Simulation summary

crystal	system	theory	Ru-C distance in the transition state (breaking bond) [Å]	magnitude of the transition state's imaginary frequency (rigid slab) [cm-1]	net Bader charge on the adsorbate in the transition state [e]	zero-point correction to the forward barrier [eV]
reaction RuO(dmpd)* → RuO* + dmpd* on Ru(10-15)	dmpd: 2,4-dimethylpentadienyl	rev-vdW-DF2	3.02	97	-1.03	-0.03